* bilayer of α-In₂Se₃-type In₂S₃, top layer fourfold side down and bottom layer fourfold side up, sliding from AcBbA BcCaB to AcBbA CaAbC stacking, biaxial strain ε = -2%, site order: bottom to top, uppercase = anion: optB86b-vdW (remark: not checked against measurements; a layer's own planes slip at some shifts, so it may keep its form only by symmetry; this method probably binds layers somewhat too strongly; a change to the β form may be easier than sliding) interlayer sliding barrier 17.47 meV per unit cell, energy barrier per unit area for interlayer sliding 1.394 meV Å⁻²
* parallel bilayer of GaSe-type AlSe on SnS2 sliding from AbC AbbA to AbC BccB stacking, anion positions in capital letters, lowest plane first, strained to remove the lattice mismatch: r²SCAN+rVV10 (remark: not checked against measurements) E_barrier for interlayer sliding out of AbC BccB stacking 14.91 meV per unit cell, sliding barrier per area (out of AbC BccB stacking) 1.259 meV/Å², per-cell sliding energy barrier out of AbC AbbA stacking 13.66 meV per unit cell, peak interlayer shear stress (out of AbC BccB stacking) 291 MPa